DFT results

We ran DFT (PBE) on orthorhombic Ga2AlSb3 in Imm2, #44 and found that its cell volume per atom is 30 Å3/atom. We ran DFT (PBE) on hexagonal Co4GaBi in P-6m2, #187 and found that its net magnetization is 0.6 μB per atom. We ran DFT (PBEsol) on rock-salt SrS in Fm-3m, #225 (+3% uniaxial strain along [001]) and found that its minimum optical phonon frequency ω_min at the Γ point (imaginary modes negative) is 138.0 cm-1. When trigonal SnReSe4 in P-3m1, #164 is calculated with DFT (PBE) (remark: doubtful: it includes the strain energy of another functional's geometry), the E_f is -0.1 eV atom⁻¹. When Hf2SnSiO8 in I-4m2 is calculated with TASK, the effective mass of electrons is 0.75 mₑ. We ran DFT (LDA) on trigonal Al2NP in P3m1, #156 (at 3 GPa) and found that its unit cell dimension a is 3.417 Å, its c-axis lattice parameter is 17.03 Å, its density is 2.863 g cm⁻³, its average nearest-neighbor distance ⟨dNN⟩ is 2.015 Å, its minimum first-shell coordination distance d_min of N is 1.858 Å and its largest N–ligand distance in the first coordination shell is 2.026 Å. In experiments on HfO2 (monoclinic, P21/c), the formation enthalpy is -1140 kJ/mol (298 K). We ran DFT (PBEsol) on anatase HfO2 in I4_1/amd, #141 (remark: doubtful: it includes the strain energy of another functional's geometry) and found that its E_f is -3.6 eV atom⁻¹. We ran DFT (PBE) on Ge3SiO8 in P2/m (-0.8% uniaxial strain along [001]) and found that its cell volume per atom is 9 Å3/atom. We ran DFT (PBEsol) on tetragonal Pb3SnRu2O9 in P4/mmm, #123 and found that its DOS near EF (about ±0.4 eV) is 0.370 states/eV per atom, its spin polarization ratio near the Fermi energy is -17.31 % and its maximum local spin moment is 0.960 μB. When tetragonal Li2MgSn in P4/mmm, #123 is calculated with PBE+D3(BJ), the cell volume per atom is 18 Å3/atom. In experiments on GaN (P63mc), the Young's modulus is 295 GPa (nanoindentation). In experiments on GaN (hexagonal, P63mc), the shear modulus is 121 GPa (Voigt average of measured single-crystal stiffnesses). In experiments on GaN (wurtzite, P63mc), the Poisson's ratio is 0.23. We ran PET-OMAD-S (machine-learned potential) on hexagonal GaN in P6_3/mmc, #194 and found that its isotropic shear modulus μ (Hill approximation) is 60.50 GPa, its VRH Young's modulus is 165.9 GPa, its energy relative to wurtzite is 569.8 meV atom⁻¹ and its ν_VRH is 0.371. When trigonal W2N in P-31m, #162 (-2% biaxial strain in the (0001) plane) is calculated with DFT (PBE), the DOS near EF (about ±0.2 eV) is 0.681 states/eV per atom and the mean biaxial stress (tension positive) is -3.695 GPa. As measured, unstrained LaAlO3 (perovskite, R-3c) has a band gap of 5.6 eV. When cubic perovskite LaAlO3 (-1% biaxial strain in the (001) plane) is calculated with DFT (r2SCAN), the computed direct band gap is 3.974 eV. As measured, WS2 (P63/mmc) has a Young's modulus of 302.4 GPa (monolayer). When cubic WS2 in Pa-3, #205 is calculated with DFT (LDA), the DOS near EF (about ±0.4 eV) is 1.025 states/eV per atom, the isotropic shear modulus μ (Hill approximation) is 61.19 GPa, the VRH Young's modulus is 164.4 GPa, the ν_VRH is 0.344, the polycrystalline longitudinal elastic wave velocity vl is 5.541 km s⁻¹ and the transverse elastic wave velocity in the polycrystal is 2.704 km s⁻¹. When trigonal ordered In0.5Ga0.5S0.5Se0.5 in P3m1, #156 (+4.5% biaxial strain in the (0001) plane, other dimensions held) is calculated with PBE+D3(BJ), the strain energy is 29.13 meV atom⁻¹ and the mean biaxial stress (tension positive) is 3.804 GPa. When trigonal TaPtS2Se2 in P-3m1, #164 (+1% biaxial strain in the (0001) plane, other dimensions held) is calculated with DFT (PBE), the DOS near EF (about ±0.2 eV) is 0.345 states/eV per atom. We ran PW91 on trigonal FeBr2 in P-3m1, #164 (on the lattice of FeCl2) and found that its computed Eg is 0.0 eV. Experiment gives MoSe2 (R3m) a = 3.292, c = 19.392 Å (3R). Experiment gives MoSe2 (2H, P63/mmc) a density of 6.9 g/cm³. When 3R-MoSe2 in R3m is calculated with rev-vdW-DF2, the unit cell dimension a is 3.307 Å, the c-axis lattice parameter is 19.46 Å, the density is 6.864 g cm⁻³, the average nearest-neighbor distance ⟨dNN⟩ is 2.540 Å, the minimum first-shell coordination distance d_min of Se is 2.539 Å and the largest Se–ligand distance in the first coordination shell is 2.540 Å. We ran DFT (PBEsol) on monoclinic ordered InGa0.5Al0.5O3 in Cm, #8 (-1% biaxial strain in the (001) plane) and found that its unit cell dimension a is 12.01 Å, its cell length b is 3.096 Å, its c-axis lattice parameter is 6.442 Å, its density is 6.083 g cm⁻³, its average nearest-neighbor distance ⟨dNN⟩ is 1.931 Å and its minimum first-shell coordination distance d_min of In is 1.983 Å. When trigonal ZrWN2 in P-3m1, #164 is calculated with DFT (PBEsol), the E_f is -1.0 eV atom⁻¹. When SnSiO4 in Cmmm is calculated with TPSS, the computed Eg is 2.0 eV. When trigonal PdMn in P-3m1, #164 is calculated with DFT (PBEsol) (remark: doubtful), the DOS near EF (about ±0.2 eV) is 1.167 states/eV per atom and the mean magnitude of the group velocity on the Fermi surface is 3.130 10⁵ m/s. When orthorhombic MnFe2Pd3Ni6 in Pmm2, #25 is calculated with MACE-MPA-0 (machine-learned potential) (remark: without LO-TO splitting), the highest optical phonon frequency at Γ is 249 cm-1. When orthorhombic BiAlPAs in Pmm2, #25 (on the lattice of InAlPAs) is calculated with DFT (PBE), the DOS near EF (about ±0.2 eV) is 0.194 states/eV per atom and the mean magnitude of the group velocity on the Fermi surface is 6.002 10⁵ m/s.